Calculations on a (130) slab of Zr3AlN (space group No. 63) with RPBE yield an activation barrier Ea for dissociating gaseous H2 on the surface, calculated with the RPBE functional of 0.00 eV, a ΔE‡(H2* dissociation, RPBE) of 0.12 eV, an ETS for H2 dissociation in RPBE of -0.10 eV, an adsorption energy of intact H2 (RPBE) of -0.22 eV and an E_ads(dissociated H2, adjacent fragments, RPBE) of -1.38 eV. With RPBE, we obtain for the (010) surface of Fe3CdAlB3 (space group Cmcm) (remark: on (010), nearest to Cd) an activation barrier Ea for dissociating gaseous H2 on the surface, calculated with the RPBE functional of 1.72 eV, an ETS for H2 dissociation in RPBE of 1.72 eV and an E_ads(dissociated H2, adjacent fragments, RPBE) of 0.88 eV. With RPBE, we obtain for a (101) slab of ordered MgPtSn0.5Si0.5 (space group No. 11) (remark: on (101), nearest to Pt) an activation barrier Ea for dissociating gaseous H2 on the surface, calculated with the RPBE functional of 0.37 eV, an ETS for H2 dissociation in RPBE of 0.37 eV and an E_ads(dissociated H2, adjacent fragments, RPBE) of 0.05 eV. With RPBE, we obtain for a (100) slab of inverse perovskite La3SnN an activation barrier Ea for dissociating gaseous H2 on the surface, calculated with the RPBE functional of 0.08 eV, a ΔE‡(H2* dissociation, RPBE) of 0.17 eV, an ETS for H2 dissociation in RPBE of 0.08 eV, an adsorption energy of intact H2 (RPBE) of -0.10 eV and an E_ads(dissociated H2, adjacent fragments, RPBE) of -0.88 eV. Calculations on a (0001) slab of Mg2Pt2BiSb (space group No. 160) with RPBE (remark: on the Mg side of (0001), nearest to Pt) yield an activation barrier Ea for dissociating gaseous H2 on the surface, calculated with the RPBE functional of 0.57 eV, an ETS for H2 dissociation in RPBE of 0.57 eV and an E_ads(dissociated H2, adjacent fragments, RPBE) of -0.12 eV. Calculations on the (001) surface of MgCuGe (space group P4/nmm) with RPBE yield an activation barrier Ea for dissociating gaseous H2 on the surface, calculated with the RPBE functional of 1.10 eV, an ETS for H2 dissociation in RPBE of 1.10 eV and an E_ads(dissociated H2, adjacent fragments, RPBE) of 0.65 eV. Calculations on a (111) slab of VCuGa2 (space group No. 123) with RPBE yield an activation barrier Ea for dissociating gaseous H2 on the surface, calculated with the RPBE functional of 0.00 eV, a ΔE‡(H2* dissociation, RPBE) of 0.25 eV, an ETS for H2 dissociation in RPBE of -0.26 eV, an adsorption energy of intact H2 (RPBE) of -0.51 eV and an E_ads(dissociated H2, adjacent fragments, RPBE) of -0.48 eV. With RPBE, we obtain for the (112) surface of LaRuCuSn2 (space group P4/nmm) (remark: on (112), nearest to Ru) an activation barrier Ea for dissociating gaseous H2 on the surface, calculated with the RPBE functional of 0.28 eV, an ETS for H2 dissociation in RPBE of 0.28 eV and an E_ads(dissociated H2, adjacent fragments, RPBE) of -0.54 eV. With RPBE, we obtain for a (010) slab of ThRuSi2 (space group No. 63) (remark: on (010), nearest to Si) an activation barrier Ea for dissociating gaseous H2 on the surface, calculated with the RPBE functional of 0.58 eV, an ETS for H2 dissociation in RPBE of 0.58 eV and an E_ads(dissociated H2, adjacent fragments, RPBE) of -0.09 eV. With RPBE, we obtain for the (101) surface of TcNi3Ge4 (space group Pm) an activation barrier Ea for dissociating gaseous H2 on the surface, calculated with the RPBE functional of 0.09 eV, a ΔE‡(H2* dissociation, RPBE) of 0.06 eV, an ETS for H2 dissociation in RPBE of -0.29 eV, an adsorption energy of intact H2 (RPBE) of -0.35 eV and an E_ads(dissociated H2, adjacent fragments, RPBE) of -0.33 eV. With RPBE, we obtain for the (100) surface of AcNiGaGe2 (space group I4mm) an activation barrier Ea for dissociating gaseous H2 on the surface, calculated with the RPBE functional of 0.27 eV and an ETS for H2 dissociation in RPBE of 0.13 eV. With RPBE, we obtain for a (103) slab of LaCu2Ge2 (space group No. 139) an activation barrier Ea for dissociating gaseous H2 on the surface, calculated with the RPBE functional of 0.66 eV, an ETS for H2 dissociation in RPBE of 0.66 eV and an E_ads(dissociated H2, adjacent fragments, RPBE) of 0.38 eV.